{"formula": "HfTa2SiC4", "sg": "P3m1", "xc": "PBEsol+SOC", "electronic density of states near the Fermi level (within about 0.2 eV) [states/eV per atom]": 0.523}
{"formula": "monoclinic Hg2Cd2MgTe5", "sg": "C2/m", "xc": "DFT (PBEsol)", "electronic density of states near the Fermi level (within about 0.2 eV) [states/eV per atom]": 0.436}
{"formula": "rhombohedral AlGa2Ni4Gd", "sg": "R-3m", "xc": "HSE06 hybrid DFT", "electronic density of states near the Fermi level (within about 0.2 eV) [states/eV per atom]": 0.340, "spin polarization near E_F [%]": -23.52, "max. atomic spin moment m_s [μB]": 7.228}
{"formula": "tetragonal CuAu3", "sg": "I4/mmm", "xc": "vdW-DF", "electronic density of states near the Fermi level (within about 0.2 eV) [states/eV per atom]": 0.290, "mean carrier speed at the Fermi energy [10⁵ m/s]": 11.70, "elastic tensor component C11 [GPa]": 116.2, "elastic tensor component C12 [GPa]": 118.2, "elastic tensor component C13 [GPa]": 106.1, "elastic tensor component C33 [GPa]": 130.6}
{"formula": "Mg3Sn5", "sg": "Pmmm", "xc": "DFT (PBEsol)", "remark": "doubtful: it relaxed to a cell whose proportions differ from the given one's by over 8%", "electronic density of states near the Fermi level (within about 0.2 eV) [states/eV per atom]": 0.457}
{"formula": "cubic ZrFe4Hf", "sg": "F-43m", "case": "under uniaxial strain of -2% in the [001] direction", "xc": "DFT (PBEsol)", "electronic density of states near the Fermi level (within about 0.2 eV) [states/eV per atom]": 0.887, "spin polarization near E_F [%]": -16.46, "max. atomic spin moment m_s [μB]": 1.674, "MAE per atom (> 0 for easy axis) [meV per atom]": -0.022, "uniaxial magnetocrystalline anisotropy constant K_u (positive for easy axis) [MJ/m³]": -0.265, "μ_orb of the most magnetic element [μB]": 0.050}
{"formula": "cubic Cr3Ge", "sg": "Fm-3m", "case": "+1% biaxial strain in (111), no Poisson relaxation", "xc": "TASK", "electronic density of states near the Fermi level (within about 0.2 eV) [states/eV per atom]": 0.714, "mean carrier speed at the Fermi energy [10⁵ m/s]": 3.073, "spin polarization near E_F [%]": 29.66, "max. atomic spin moment m_s [μB]": 3.307}
{"formula": "orthorhombic carbon ditelluride (CTe2)", "sg": "Cmce", "case": "at 6 GPa", "xc": "HSE06+D3(BJ)", "electronic density of states near the Fermi level (within about 0.2 eV) [states/eV per atom]": 0.256}
{"formula": "CoAl5", "sg": "P4/mmm", "xc": "DFT-LDA", "electronic density of states near the Fermi level (within about 0.2 eV) [states/eV per atom]": 0.417}
{"formula": "orthorhombic Rh2VTa3", "sg": "Fmm2", "xc": "DFT (PBEsol)", "electronic density of states near the Fermi level (within about 0.2 eV) [states/eV per atom]": 0.821}
{"formula": "cubic SnCuNi2", "sg": "Fm-3m", "case": "under uniaxial strain of +1% in the [110] direction", "xc": "r²SCAN+SOC", "electronic density of states near the Fermi level (within about 0.2 eV) [states/eV per atom]": 0.527, "mean carrier speed at the Fermi energy [10⁵ m/s]": 6.339, "strain energy [meV per atom]": 0.258, "uniaxial stress (tension positive) [GPa]": 0.355}
{"formula": "orthorhombic Al3As2Sb", "sg": "Immm", "xc": "rev-vdW-DF2", "electronic density of states near the Fermi level (within about 0.2 eV) [states/eV per atom]": 0.340}
{"formula": "tetragonal manganese telluride (MnTe)", "sg": "P4/nmm", "experiment": "MnTe (NiAs type, P63/mmc): ordered moment = 5 μB (for Mn)", "xc": "DFT-LDA", "remark": "not the ground state", "electronic density of states near the Fermi level (within about 0.2 eV) [states/eV per atom]": 0.835, "spin polarization near E_F [%]": 47.85, "max. atomic spin moment m_s [μB]": 1.650}
{"formula": "tetragonal ZnTiLa2As2O2", "sg": "P-4m2", "case": "at the lattice parameters of La2TiZnSb2O2", "xc": "DFT (PBEsol)", "electronic density of states near the Fermi level (within about 0.2 eV) [states/eV per atom]": 0.626}
{"formula": "tetragonal MoNb7", "sg": "P4/mmm", "xc": "r2SCAN meta-GGA", "electronic density of states near the Fermi level (within about 0.2 eV) [states/eV per atom]": 1.259}
{"formula": "cubic InNiPtMg", "sg": "F-43m", "xc": "r2SCAN meta-GGA", "electronic density of states near the Fermi level (within about 0.2 eV) [states/eV per atom]": 0.501, "mean carrier speed at the Fermi energy [10⁵ m/s]": 6.829, "elastic tensor component C11 [GPa]": 133.4, "elastic tensor component C12 [GPa]": 138.8, "elastic tensor component C44 [GPa]": 76.85}
{"formula": "tetragonal AuNi6Ir", "sg": "P4/mmm", "xc": "HSE12", "electronic density of states near the Fermi level (within about 0.2 eV) [states/eV per atom]": 0.278, "spin polarization near E_F [%]": -34.86, "max. atomic spin moment m_s [μB]": 1.097}
{"formula": "tetragonal Al4NiCoIr2", "sg": "P4mm", "xc": "DFT (PBEsol)", "electronic density of states near the Fermi level (within about 0.2 eV) [states/eV per atom]": 0.354, "spin polarization near E_F [%]": 18.61, "G_H [GPa]": 106.8, "E_VRH [GPa]": 274.4, "elastic tensor component C11 [GPa]": 334.7, "elastic tensor component C12 [GPa]": 139.0}
{"formula": "monoclinic AlWMo4", "sg": "C2/m", "case": "+2% biaxial strain in (001), no Poisson relaxation", "xc": "HSEsol+SOC", "electronic density of states near the Fermi level (within about 0.2 eV) [states/eV per atom]": 0.414}
{"formula": "monoclinic NiHfSi3", "sg": "P2/m", "xc": "HSE06 hybrid DFT", "electronic density of states near the Fermi level (within about 0.2 eV) [states/eV per atom]": 0.144}
{"formula": "orthorhombic AlCo3Mo2", "sg": "Cmmm", "case": "at 2 GPa", "xc": "r2SCAN meta-GGA", "electronic density of states near the Fermi level (within about 0.2 eV) [states/eV per atom]": 0.687}
{"formula": "tetragonal Ag2PtMn", "sg": "P4/mmm", "case": "at 2.5 GPa", "xc": "HSE06 hybrid DFT", "electronic density of states near the Fermi level (within about 0.2 eV) [states/eV per atom]": 0.210, "spin polarization near E_F [%]": -2.70, "max. atomic spin moment m_s [μB]": 4.571}
{"formula": "orthorhombic ErB2C", "sg": "Pmma", "xc": "HSE06 hybrid DFT", "electronic density of states near the Fermi level (within about 0.2 eV) [states/eV per atom]": 0.197, "spin polarization near E_F [%]": -2.16, "max. atomic spin moment m_s [μB]": 2.982}
{"formula": "monoclinic NiPt2Fe3", "sg": "C2/m", "case": "at 9 GPa", "xc": "vdW-DF-C09", "electronic density of states near the Fermi level (within about 0.2 eV) [states/eV per atom]": 0.710, "spin polarization near E_F [%]": -42.01, "max. atomic spin moment m_s [μB]": 2.672}